DFT results

- freestanding Hf0.5Zr0.5O2 membrane with (100) faces and 8 cation layers, derived from the tetragonal P42/nmc polymorph, indexed with a = 3.6 Å, b = 3.6 Å, c = 5.2 Å, Hf and Zr on alternating planes, each surface with 3 added O in peroxide form per 37 Å²: PBEsol on r²SCAN+rVV10 geometries (remark: not checked against measurements) energy of the crystal that it was cut from relative to the bulk monoclinic (P21/c) phase 106.7 meV per cation